GW (G₀W₀@PBEsol) run on c-HfO2 finished: calculated band gap = 5.37 eV [measured: HfO2 (amorphous): band gap = 5.7 eV (electron energy loss spectroscopy)]
GGA-PBEsol run on BAl2P2As (space group Imm2) (remark: without LO-TO splitting) finished: highest zone-center phonon frequency = 687 cm⁻¹
GGA-PBEsol run on iridium platinum palladium silicide Ir2Pt3PdSi3 (space group Amm2) finished: density of states within about 0.2 eV of the Fermi level = 0.425 states/eV per atom
GGA-PBE run on GeBiSbTe4 (space group P2/m) finished: formation energy = 0.01 eV per atom
PW91 run on wurtzite SiGe (space group P63mc), -1.5% uniaxial strain along [11-20] finished: calculated smallest direct gap = 0.373 eV
GW (G₀W₀@LDA) run on AlPO4 (space group I-4) finished: calculated band gap = 9.08 eV [measured: AlPO4 (phase not stated): optical gap = 8.1 eV]
GGA-PBEsol run on Sn3GeSi2N8 (space group Pm) (remark: doubtful: it includes the strain energy of another functional's geometry) finished: formation energy = -0.30 eV per atom
GGA-PBEsol run on indium aluminum oxide InAlO3, nanosheet finished: mean electron effective mass = 0.48 electron masses